DFT results

a regular Si-O bond near the interface of monoclinic HfO2(001) on amorphous SiO2, 0.6 Å into the amorphous SiO2 from interface 1, total charge 0, reaction: Si-O + HCl → Si-Cl + H-O
functional: RPBE
remark: one path at one site in one model; the bonds that change differ from those named; an end point may not be fully relaxed; not checked against measurements
forward activation energy: 2.19 eV
reverse reaction barrier: 0.93 eV
energy of reaction (final minus initial state): 1.26 eV

Si0.75Ge0.25(001)/SiO2 interface with Si0.75Ge0.25 pseudomorphically strained to Si, Si dangling bond (backed by two Si and one Ge, a model of the Pb1 centre) near the interface, 1.0 Å into the Si0.75Ge0.25 from interface 1, total charge 0, reaction: Si• + H2S → Si-SH + H
functional: DFT (r2SCAN)
remark: one path at one site in one model; an end point may not be fully relaxed; not checked against measurements
forward activation energy: 1.73 eV

O-vacancy defect near the interface between SiO2 and Ge(001), 0.5 Å into the amorphous SiO2 from interface 1, total charge 0, reaction: Si-Ge + H2 → Si-H + H-Ge
functional: RPBE
remark: one path at one site in one model; an end point may not be fully relaxed; may include a change elsewhere in the stack; more than one step, with one saddle converged; the path dips below its start; the reactants have a lower arrangement; not checked against measurements
forward activation energy: 1.06 eV

near-interface Si dangling bond backed by three O, SiO2 on Si(001), 3.1 Å into the amorphous SiO2 from interface 1, total charge 0, reaction: Si-F + H2O → Si-OH + HF
functional: HISS
remark: one path at one site in one model; not checked against measurements
forward activation energy: 1.52 eV
reverse reaction barrier: 1.11 eV
energy of reaction (final minus initial state): 0.41 eV

dangling orbital on indium coordinated by two P and one O in the vicinity of the interface that Al2O3 forms with the In-terminated (001) surface of InP, 0.5 Å into the InP from interface 1, the upper cation-terminated (001) face of InP against Al2O3, total charge 0, reaction: In-H → bare In + H on a nearby anion
functional: DFT (r2SCAN)
remark: one path at one site in one model; not checked against measurements
forward activation energy: 0.95 eV
reverse reaction barrier: 0.38 eV
energy of reaction (final minus initial state): 0.57 eV

an O vacancy near the interface of nitrided SiO2 on the polar faces of 4H-SiC, 5.6 Å into the amorphous SiO2 from interface 1, the Si face, (0001), of 4H-SiC against nitrided SiO2, total charge 0, reaction: Si-Si + H2O → Si-OH + H-Si
functional: RPBE
remark: one path at one site in one model; may include a change elsewhere in the stack; not checked against measurements
forward activation energy: 0.98 eV
reverse reaction barrier: 3.05 eV
energy of reaction (final minus initial state): -2.07 eV

As dangling bond with one As, one Ga and one In back-bond near the Al2O3/As-terminated In0.5Ga0.5As(001) interface, 1.3 Å into the In0.5Ga0.5As from interface 1, the upper As-terminated (001) face of In0.5Ga0.5As against Al2O3, total charge 0, reaction: As• + NH3 → As-NH2 + H
functional: RPBE
remark: one path at one site in one model; the released atom ends up bonded, not free; an end point may not be fully relaxed; may include a change elsewhere in the stack; more than one step, with one saddle converged; not checked against measurements
forward activation energy: 2.90 eV

Ga dangling bond back-bonded to three N atoms near the interface of SiO2 on the polar faces of GaN, 0.7 Å into the GaN from interface 1, the Ga face, (0001), of GaN against SiO2, total charge 0, reaction: Ga• + NH3 → Ga-NH2 + H
functional: DFT (r2SCAN)
remark: one path at one site in one model; the released atom ends up bonded, not free; only one step of a longer route, starting from an intermediate; not checked against measurements
forward activation energy: 1.40 eV
reverse reaction barrier: 0.32 eV
energy of reaction (final minus initial state): 1.09 eV

near-interface Ge dangling bond backed by three O, GeO2 on Ge(001), 3.7 Å into the amorphous GeO2 from interface 2, total charge 0, reaction: Ge-Cl + H2O → Ge-OH + HCl
functional: DFT (r2SCAN)
remark: one path at one site in one model; an end point may not be fully relaxed; not checked against measurements
forward activation energy: 0.64 eV
reverse reaction barrier: 0.94 eV
energy of reaction (final minus initial state): -0.30 eV

O dangling bond (backed by one Al and one H) near the interface of amorphous Al2O3 on monolayer WSe2, 0.9 Å into the amorphous Al2O3 from interface 2, total charge 0, reaction: O-H + H′2 → O-H′ + HH′
functional: HISS
remark: one path at one site in one model; an end point may not be fully relaxed; more than one step, with one saddle converged; not checked against measurements
forward activation energy: 1.79 eV
reverse reaction barrier: 1.79 eV

a Si dangling bond (backed by one Ge, one O and one Si) near the interface of SiO2 on Si0.5Ge0.5(001) strained to Si, 0.7 Å into the Si0.5Ge0.5 from interface 2, total charge 0, reaction: Si-H + H′2 → Si-H′ + HH′
functional: hybrid DFT (HSE06)
remark: one path at one site in one model; the reactants have a lower arrangement; this method missed its lab check
forward activation energy: 1.57 eV

Si dangling bond with two Si and one O back bonds near the Si(001)/Al2O3 interface, 0.6 Å into the Si from interface 2, the lower (001) face of Si against Al2O3, total charge 0, reaction: Si-F + H2O → Si-OH + HF
functional: HISS
remark: one path at one site in one model; an end point may not be fully relaxed; not checked against measurements
forward activation energy: 2.06 eV

an O vacancy near the interface of Al2SiO5 on GaN(0001), 3.0 Å into the amorphous Al2SiO5 from interface 1, the Ga face, (0001), of GaN against Al2SiO5, total charge +1, reaction: H in the O vacancy → the vacancy + H on a nearby anion
functional: hybrid DFT (HSE06)
remark: one path at one site in one model; not checked against measurements
forward activation energy: 1.98 eV

an N dangling bond (backed by two Si) near the interface of Si3N4 on the polar faces of GaN, 3.3 Å into the amorphous Si3N4 from interface 1, the Ga face, (0001), of GaN against Si3N4, total charge 0, reaction: N• + H2 → N-H + H
functional: hybrid DFT (HSE06)
remark: one path at one site in one model; not checked against measurements
forward activation energy: 0.24 eV
reverse reaction barrier: 0.81 eV
energy of reaction (final minus initial state): -0.57 eV

near-interface oxygen vacancy in a-Al2O3/a-SiO2, 6.1 Å into the amorphous SiO2 from interface 1, total charge +1, reaction: among the atoms of Si-H-Si, a step that breaks Si-H and forms O-H
functional: hybrid DFT (HSE06)
remark: one path at one site in one model; a more direct path may be much lower; may include a change elsewhere in the stack; more than one step, with one saddle converged; not checked against measurements
forward activation energy: 3.27 eV
reverse reaction barrier: 1.11 eV

•Si≡Si3 defect near the HfSiO4/Si(001) interface, 0.5 Å into the Si from interface 2, the lower (001) face of Si against HfSiO4, total charge 0, reaction: Si-Cl + H2O → Si-OH + HCl
functional: HISS
remark: one path at one site in one model; more than one step, with one saddle converged; not checked against measurements
forward activation energy: 1.45 eV

regular Zr-O bond near the interface of amorphous-SiO2-supported orthorhombic Hf0.5Zr0.5O2(100), 0.6 Å into the orthorhombic Hf0.5Zr0.5O2 from interface 1, total charge 0, reaction: Zr-O + H2O → Zr-OH + H-O
functional: RPBE
remark: one path at one site in one model; a route with other bond changes is lower; not checked against measurements
forward activation energy: 0.23 eV
reverse reaction barrier: 0.56 eV

O-vacancy defect near the interface between HfO2 and Si(001), 6.5 Å into the amorphous HfO2 from interface 1, the upper (001) face of Si against HfO2, total charge 0, reaction: the O vacancy + H2 → 2 H on its cations
functional: RPBE
remark: one path at one site in one model; the start was held apart, and is no minimum; the H2 is bound to the site; a doubtful saddle; no saddle lies above both ends; not checked against measurements
forward activation energy: 0.00 eV

an N vacancy near the interface of HfO2 on GaN(0001), 6.2 Å into the GaN from interface 2, the N face, (000-1), of GaN against HfO2, total charge +2, reaction: H in the N vacancy → the vacancy + H on a nearby anion
functional: DFT (r2SCAN)
remark: one path at one site in one model; an end point may not be fully relaxed; a higher saddle may be missing; not checked against measurements
forward activation energy: 2.20 eV

Si₂Ge≡Ge• centre near the SiO2/relaxed Si0.25Ge0.75(001) interface, 0.9 Å into the Si0.25Ge0.75 from interface 1, total charge 0, reaction: Ge-H → bare Ge + H on a nearby anion
functional: DFT (r2SCAN)
remark: one path at one site in one model; the same calculation in HSE06 missed its lab check
forward activation energy: 2.08 eV
reverse reaction barrier: 0.15 eV
energy of reaction (final minus initial state): 1.94 eV

an N vacancy near the interface of pseudomorphic Al0.25Ga0.75N on GaN(0001), 0.9 Å into the GaN from interface 2, the N face, (000-1), of GaN against Al0.25Ga0.75N, total charge +1, reaction: the N vacancy + H2 → 2 H on its cations
functional: hybrid DFT (HSE06)
remark: one path at one site in one model; the H2 is bound to the site; not checked against measurements
forward activation energy: 0.19 eV
reverse reaction barrier: 1.84 eV
energy of reaction (final minus initial state): -1.65 eV

host Si-O bond close to the interface of an amorphous La2O3 film on amorphous SiO2, 2.7 Å into the amorphous SiO2 from interface 1, total charge 0, reaction: among the atoms of Si-O + HF, a step that breaks La-F, La-O, La-O, La-O, La-F, O-Si and O-H and forms La-O, La-O, La-O, La-O, La-H, O-H and Si-F
functional: HISS
remark: one path at one site in one model; a more direct path may be much lower; may include a change elsewhere in the stack; the top is that of the reactants' approach, before the bond breaks; not checked against measurements
forward activation energy: 0.98 eV
reverse reaction barrier: 0.48 eV

oxygen vacancy near the a-SiO2/β-Ga2O3(-201) interface, 6.1 Å into the β-Ga2O3 from interface 1, total charge 0, reaction: the O vacancy + H2 → 2 H on its cations
functional: RPBE
remark: one path at one site in one model; the H2 is bound to the site; the start is hardly a minimum; not checked against measurements
forward activation energy: 0.05 eV
energy of reaction (final minus initial state): -1.12 eV

near-interface oxygen vacancy in a-HfO2/a-Al2O3, 0.1 Å into the amorphous Al2O3 from interface 1, total charge 0, reaction: the O vacancy + H2 → 2 H on its cations
functional: HISS
remark: one path at one site in one model; the vacancy has moved by the start; more than one step, with one saddle converged; a lower spin state wasn't relaxed; not checked against measurements
forward activation energy: 1.04 eV